First-principles data

the gas-phase reaction Ru(dmpd)2 + Si(NH2)4 → Ru(NHSi(NH2)3)(dmpd) + Hdmpd, second reactant: a molecular model of an amino group; surface modeled: silicon nitride; Hdmpd: 2,4-dimethyl-1,3-pentadiene, dmpd: 2,4-dimethylpentadienyl; ωB97X-D3(BJ); Ru–C bond distance (reacting bond, first reactant): 2.15 Å; Ru–C Mayer bond order in the first reactant (reacting bond): 2.79; atomic charge of Ru in the first reactant from Hirshfeld population analysis: 0.38 e; d(H–N) of the reacting bond in the second reactant: 1.01 Å; H–N Mayer bond order in the second reactant (reacting bond): 0.95
methylated a-SiO2 slab modeling SiOCH, bearing 2.8 Si-CH3 groups and 1.4 OH groups per nm², reaction O-H* + butanal → O-(butanal·H)*, 1.45 nm² cell; rev-vdW-DF2//r²SCAN+rVV10 (remark: not checked against measurements; one patch of a glass that a learned potential made; the slab may have a lower form); ΔE, separated reactants → adsorbed products: -0.73 eV
reaction Rh(C2H4)(acac)* → Rh(acac)* + C2H4* on Rh(111), acac: acetylacetonate; r²SCAN+rVV10//rev-vdW-DF2 (remark: this method puts whole depositions too far uphill; the slab's lower magnetic state isn't used); reaction energy with each species adsorbed separately: 0.32 eV
Ag at the Σ9 (221)[1-10] symmetric tilt boundary in body-centred cubic Mo, substituting for Mo, 1.12 solute atoms per nm²; r²SCAN; minimum Ag-Mo distance: 2.59 Å; silver solute charge by Bader partitioning: -0.76 e; segregation-induced normal expansion of the grain boundary, relative to the undecorated boundary: 0.02 Å
MoSi2 (molybdenum disilicide) [I4/mmm], stacking fault in the (110) plane, with a shift of 1/4[1-11], under 3% compressive strain along the plane's normal, counting the work against that constant stress; r²SCAN (remark: rough); normal displacement across the fault (positive for expansion): -0.09 Å
single Mg atom on suspended single-layer 1T-ZrS2 with one V_S in the top face; rev-vdW-DF2 on r²SCAN+rVV10 geometries (remark: not checked against measurements); permeation barrier through the sheet from the upper side, relative to the adsorption site where the atom lands: 2.05 eV; activation energy for passing through the sheet from below, starting from the landing site: 1.96 eV
one Se atom on free-standing graphene with a six-atom hole (one ring); r²SCAN+rVV10 (remark: barely checked against measurements); E_bind at the global-minimum site (free-atom reference, bound states positive): 6.72 eV
the gas-phase dissociation IrH2F⁺ → IrHF⁺ + H; ωB97M-V//ωB97X-D3(BJ) (remark: not checked against measurements); 0 K dissociation energy: 3.00 eV
(001)-oriented polar orthorhombic Hf0.5Zr0.5O2 (space group Pca2_1) between short-circuited titanium-terminated TiN(111) electrodes, 8 cation planes thick, ordered alloy, rock-salt TiN strained to fit the film, abrupt single-domain model, polarization counted from cubic fluorite, polarized from bottom to top, with one O vacancy in the outermost layer at the bottom interface, one per 79 Å², neutral cell; r²SCAN+rVV10 (remark: not checked against measurements; the film became distorted at an interface); shortest vacancy–Zr distance after geometry optimization: 1.97 Å; shortest vacancy–Ti distance after geometry optimization: 2.03 Å; shortest vacancy–O distance after geometry optimization: 2.58 Å; shortest vacancy–N distance after geometry optimization: 2.74 Å
hcp Ru(0001) with a flat, clean surface, 101 Å² surface cell; PBEsol + Boltzmann transport (remark: the same calculation in r2SCAN missed its lab check); diffusivity of surface scattering, 1 - p (0 if perfectly specular): 0.034; (ρ − ρ_bulk)·d per surface of a thick film: 0.25 μΩ cm nm; drift-momentum loss fraction 1 − p on electron scattering, as calculated before relaxation (specular = 0): 0.034; resistivity increase due to surface scattering times film thickness, per surface, for thick films with specularity set to zero: 7.19 μΩ cm nm
amorphous Si3N4 with 4.3 NH2 and 4.3 NH per nm², reaction N-H* + ZrCp(NMe2)3 → N-Zr(C5H5)(NMe2)2* + HNMe2 (ZrCp(NMe2)3 = (cyclopentadienyl)tris(dimethylamido)zirconium), 1.16 nm² cell; optB88-vdW//r²SCAN+rVV10 (remark: r2SCAN+rVV10 missed its lab check on barriers; its edge-sharing tetrahedra may be unusually reactive; one patch of a glass that a learned potential made; the slab has a lower form); activation barrier from the adsorbed state: 0.56 eV; saddle-point energy relative to the isolated reactants: -0.74 eV
Si2H6 adsorbed at the bare (101) facet of anatase-phase TiO2, coverage 0.86 per nm², reacted: split into SiH2 (on O) and SiH4 (unbound), 1 Si-H and 1 Si-Si bonds opened and 1 Si-H bond formed; RPBE-D3//r²SCAN+rVV10 (remark: not checked against measurements; electrons probably enter the slab's conduction band, so it's sensitive to the cell and method; other products may be lower); reaction energy for chemisorption from the gas, with reaction at the surface (negative = exothermic): -1.47 eV